Simulation summary

[r²SCAN] rhombohedral CaIn4Mg2Sr (R-3m): In 5s orbital occupancy per atom = 1.5, normalized first moment of the occupied In 5s projected density of states about EF = -5.31 eV, In 5p orbital occupancy per atom = 2.8, normalized first moment of the occupied In 5p projected density of states about EF = -2.10 eV
[r²SCAN] tetragonal AlBaCa (I4mm): bare Drude plasma energy = 2.21 eV, first (lowest) plasmon energy = 9.01 eV, Q_LSP (−ε′/ε″) at 633 nm = 0.69, opaque-surface solar absorptance α_sol = 40 %, daylight transmittance of a 10 nm film = 44 %, mean imaginary part of the interband dielectric function from 800 to 2500 nm = 38
[r2SCAN+rVV10] orthorhombic FeSe5Ta2 (Cmcm): volume dependence of the magnetic moment, ∂ln m/∂ln V = 0.84, bulk modulus B = 31.2 GPa
[r²SCAN] tetragonal CLi2N2 (I4/mmm): modulus of rigidity (G) = 15.6 GPa, tensile modulus = 42.5 GPa, Poisson coefficient = 0.37, volumetric mass density = 1.54 g cm⁻³, bulk modulus B = 48.3 GPa, universal elastic anisotropy index = 4.4; vs experimental value: density = 1.51 g/cm³ (tetragonal)
[r²SCAN] SrMgCuGa2 (Imm2): ΔHf = -0.33 eV per atom
[r²SCAN] Sc8CoIn3 (P63mc): magnitude of the In quadrupole coupling constant = 98.4 MHz, highest nuclear quadrupole resonance frequency of indium = 15.8 MHz
[r²SCAN] Pd6GaAl (P4/mmm): bulk modulus = 179 GPa
[r²SCAN] tetragonal CuNb4Si (P4/mcc): bare Drude plasma energy = 3.22 eV, lowest of the three principal unscreened plasma energies = 2.76 eV, first (lowest) plasmon energy = 7.36 eV, opaque-surface solar absorptance α_sol = 39 %, daylight transmittance of a 10 nm film = 17 %, hyperbolic spectral bandwidth Δ(ħω) = 0.00 eV
[r2SCAN+U] trigonal BaCs3F9Ni2 (P-3m1): electron DOS mass mde = 12 mₑ, electron effective density of states (Nc) at 300 K = 1e+21 per cm³, energy separation to the next conduction band of the same spin = 0.04 eV, effective mass of holes = 46 mₑ, valence band DOS mass = 32 mₑ, effective density of states at the valence band edge at 300 K = 4.5e+21 per cm³
[r²SCAN] CeTcSi (Pnma): Ce 5d orbital occupancy per atom = 2.6, normalized first moment of the occupied Ce 5d projected density of states about EF = -2.34 eV, Ce 4f orbital occupancy per atom = 1.0, normalized first moment of the occupied Ce 4f projected density of states about EF = -0.86 eV, Tc 4d orbital occupancy per atom = 6.2, normalized first moment of the occupied Tc 4d projected density of states about EF = -2.11 eV
[r2SCAN+rVV10] C11H12CoN2O4 (P-1): electron band mass = 18.00 mₑ
[r²SCAN] Zr4PdAg (P4/mmm): plasma energy ħω_p = 3.80 eV, √⟨v_F²⟩ = 5.08 ×10⁵ m/s, product of resistivity and mean free path = 18.7 ×10⁻¹⁶ Ω m², ħω_p,min = 3.17 eV, largest principal value of ωp = 4.07 eV, ρλ along the most favorable axis = 15.6 ×10⁻¹⁶ Ω m²